First-principles data

| crystal | space group | case | method | remark | result |
|---|---|---|---|---|---|
| GaNa5Ge2 | P2_1/m | Ga-site Pb, 1 out of 4 | r2SCAN | - | a 5.681 Å; unit cell dimension b 9.263 Å; unit cell dimension c 8.197 Å; doped-site bond distance d_avg, averaged over the 2 nearest neighbours 2.642 Å; per-atom volume change ΔV/V0 1.680 % |
| EuRbAsS3 | P2_1/c | Rb-site Ba, 1 out of 4 | PBEsol | - | net spin magnetisation per cell 27 μ_B; largest local magnetic moment (spin contribution) 6.732 μ_B |
| PtRh2Ir | P4/mmm | Rh-site Mn, 1 out of 16 | r2SCAN+rVV10 | - | density of states N(E) averaged over approximately EF ± 0.4 eV 1.099 states/eV per atom; spin polarization around the Fermi energy 0.13 %; largest local magnetic moment (spin contribution) 3.791 μ_B |
| NpLi2Na2O5 | Cm | Na-site Pb (site 1 of 2), 1 out of 8 | MS1 | - | net spin magnetisation per cell 5 μ_B; largest local magnetic moment (spin contribution) 1.465 μ_B |
| Al3Ga2N3P2 | R3m | Al-site Ge (next to 1 N), 1 out of 12 | optB88-vdW | - | density of states N(E) averaged over approximately EF ± 0.4 eV 0.101 states/eV per atom |
| InSn2 | - | (001) film, about 7 Å thick | vdW-DF3-opt1 | - | work function φ 4.13 eV |
| ordered CaSn0.5Ge0.5Se2 | P2/m | neutral Sn vacancy, 32 atoms per supercell | r2SCAN | - | average outward breathing displacement of the defect's nearest neighbours 0.024 Å; maximum change in position of a host atom 0.339 Å |
| MnSb2O6 | P-31m | (11-20) surface, 10.4 Å film | HSE12s | - | magnetic moment per atom 0.56 μB/atom |
| ordered CaIrGa0.5Al0.5 | C2/c | Ir-site Ag, 1 out of 8 | HSE06 | doubtful | ΔE_sub 1.08 eV |
| AcSbOSe2 | P4/nmm | atomically thin sheet, 1L | r2SCAN+D3(BJ) | - | ionisation energy 5.13 eV |
| TlLi2AsSe3S | Cm | - | PBEsol | - | average distance from S to the nearest atom 2.192 Å; average distance from Se to the nearest atom 2.346 Å |
| Zn2RuTi3 | - | film with its surfaces parallel to the (101) planes, ~9 Å thick ({310} of the parent cubic lattice), outermost Ti replaced by Zr | PBEsol | - | density of states N(E) averaged over approximately EF ± 0.2 eV 0.842 states/eV per atom; spin polarization around the Fermi energy -0.23 % |
| Sc7Cl12 | R-3 | Sc-site Al (6-fold site), 1 out of 14 | r2SCAN | - | a 12.97 Å; unit cell dimension c 8.781 Å; doped-site bond distance d_avg, averaged over the 6 nearest neighbours 2.333 Å; per-atom volume change ΔV/V0 0.788 % |
| CuRh4Fe3 | P4/mmm | Cu-site Cd, 1 out of 4 | r2SCAN | - | density of states N(E) averaged over approximately EF ± 0.4 eV 0.469 states/eV per atom; spin polarization around the Fermi energy -27.60 %; net spin magnetisation per cell 54.16 μ_B; largest local magnetic moment (spin contribution) 3.471 μ_B |
| Nb2W2S7Se | P1 | Te substituting for S (site 6 of 7), 1 in 28 | rVV10 | - | density of states N(E) averaged over approximately EF ± 0.4 eV 0.525 states/eV per atom |
| Zn6TiSc2 | P6/mmm | (10-10) surface, 19.2 Å thick film | optB88-vdW | - | density of states N(E) averaged over approximately EF ± 0.2 eV 0.826 states/eV per atom; spin polarization around the Fermi energy -2.54 %; largest local magnetic moment (spin contribution) 0.616 μ_B |
| CdZn5O6 | C2/m | - | HSE06 | - | calculated maximum bandgap in the neighbourhood of the Fermi energy 2.180 eV; calculated electronic gap between occupied and empty levels 2.180 eV |
| HfZrN | P3m1 | (11-20) surface, 8.1 Å film | PBEsol | - | density of states N(E) averaged over approximately EF ± 0.2 eV 0.711 states/eV per atom |
| Ga2Se2S3 | Cm | - | SCAN | doubtful: it includes the strain energy of another functional's geometry | enthalpy of mixing ΔH_mix from the I4/m end members Ga2Se5 and Ga2S5 -64.23 meV/atom |
| L12 CrPd3 | Pm-3m | W substituting for Cr, 1 in 8 | r2SCAN | - | density of states N(E) averaged over approximately EF ± 0.4 eV 0.978 states/eV per atom; spin polarization around the Fermi energy 7.28 %; net spin magnetisation per cell 2.757 μ_B; largest local magnetic moment (spin contribution) 3.568 μ_B |
| Mo4C3 | R3m | (11-20) surface, 4.5 Å film | r2SCAN | - | mean distance to the closest neighbouring atom 2.006 Å; height difference between the highest and lowest nuclei in the film 3.335 Å; shortest interatomic distance d_min 1.957 Å |
| W3NbS7Se | Cm | atomically thin sheet, 1L | vdW-DF-C09 | - | calculated energy gap 0.00 eV |
| MnCr5 | - | film with its surfaces parallel to the (100) planes, ~13 Å thick ({100} of the parent cubic lattice), outermost Cr replaced by Mo | HSE12s | - | work function φ 4.71 eV |
| HfSc4N4 | I4/m | - | PBEsol | - | density of states N(E) averaged over approximately EF ± 0.4 eV 0.315 states/eV per atom |